Simulation summary

* Nb2O5 (P2_12_12_1, orthorhombic): r²SCAN upper limit of the phonon spectrum 968 cm-1, frequency of the highest longitudinal optical (LO) mode at the Γ point 968 cm-1, average phonon frequency ⟨ω⟩ 383 cm-1, equivalent Debye temperature for the first phonon frequency moment 735 K, maximum phonon gap width Δω_max 72 cm-1, phonon zero-point energy E_ZP 71.2 meV/atom
* Cu2Mg2Sr3P4 (P-3m1, trigonal): r²SCAN upper limit of the phonon spectrum 374 cm-1, frequency of the highest longitudinal optical (LO) mode at the Γ point 370 cm-1, average phonon frequency ⟨ω⟩ 191 cm-1, equivalent Debye temperature for the first phonon frequency moment 367 K, maximum phonon gap width Δω_max 0 cm-1, phonon zero-point energy E_ZP 35.5 meV/atom
* skutterudite IrP3 (Im-3, cubic): r²SCAN upper limit of the phonon spectrum 521 cm-1, average phonon frequency ⟨ω⟩ 318 cm-1, equivalent Debye temperature for the first phonon frequency moment 610 K, maximum phonon gap width Δω_max 38 cm-1, phonon zero-point energy E_ZP 59.2 meV/atom, specific heat at constant volume at 298 K 0.284 kJ/(kg K)
* BiLuO3 (R3c, rhombohedral): r²SCAN upper limit of the phonon spectrum 633 cm-1, average phonon frequency ⟨ω⟩ 270 cm-1, equivalent Debye temperature for the first phonon frequency moment 518 K, maximum phonon gap width Δω_max 29 cm-1, phonon zero-point energy E_ZP 50.3 meV/atom, specific heat at constant volume at 298 K 0.243 kJ/(kg K)
* LiF (Fm-3m): r²SCAN upper limit of the phonon spectrum 659 cm-1, frequency of the highest longitudinal optical (LO) mode at the Γ point 659 cm-1, average phonon frequency ⟨ω⟩ 336 cm-1, equivalent Debye temperature for the first phonon frequency moment 645 K, maximum phonon gap width Δω_max 0 cm-1, phonon zero-point energy E_ZP 62.5 meV/atom; vs observed: zone-centre LO phonon = 662 cm⁻¹ (cubic), Debye temperature = 737 K (calorimetric, extrapolated to 0 K)
* AuCrSe2 (R-3m): r²SCAN upper limit of the phonon spectrum 309 cm-1
* K2AlSO4F3 (Pbcn, orthorhombic): r²SCAN upper limit of the phonon spectrum 1279 cm-1, frequency of the highest longitudinal optical (LO) mode at the Γ point 1279 cm-1, average phonon frequency ⟨ω⟩ 402 cm-1, equivalent Debye temperature for the first phonon frequency moment 771 K, maximum phonon gap width Δω_max 253 cm-1, phonon zero-point energy E_ZP 74.7 meV/atom
* AuTh (Cmcm, orthorhombic): r²SCAN upper limit of the phonon spectrum 119 cm-1
* AlInSe3 (Cmc2_1, orthorhombic): r²SCAN+rVV10 upper limit of the phonon spectrum 420 cm-1, frequency of the highest longitudinal optical (LO) mode at the Γ point 420 cm-1, average phonon frequency ⟨ω⟩ 169 cm-1, equivalent Debye temperature for the first phonon frequency moment 324 K, maximum phonon gap width Δω_max 84 cm-1, phonon zero-point energy E_ZP 31.4 meV/atom
* AgBO2 (I-42d): r²SCAN upper limit of the phonon spectrum 1014 cm-1, frequency of the highest longitudinal optical (LO) mode at the Γ point 999 cm-1, average phonon frequency ⟨ω⟩ 461 cm-1, equivalent Debye temperature for the first phonon frequency moment 885 K, maximum phonon gap width Δω_max 32 cm-1, phonon zero-point energy E_ZP 85.8 meV/atom
* SnSiF6 (C2/c, monoclinic): r²SCAN upper limit of the phonon spectrum 850 cm-1, frequency of the highest longitudinal optical (LO) mode at the Γ point 850 cm-1, average phonon frequency ⟨ω⟩ 336 cm-1, equivalent Debye temperature for the first phonon frequency moment 645 K, maximum phonon gap width Δω_max 64 cm-1, phonon zero-point energy E_ZP 62.6 meV/atom
* IrPS (P2_13, cubic): r²SCAN upper limit of the phonon spectrum 492 cm-1, frequency of the highest longitudinal optical (LO) mode at the Γ point 475 cm-1, average phonon frequency ⟨ω⟩ 308 cm-1, equivalent Debye temperature for the first phonon frequency moment 591 K, maximum phonon gap width Δω_max 71 cm-1, phonon zero-point energy E_ZP 57.3 meV/atom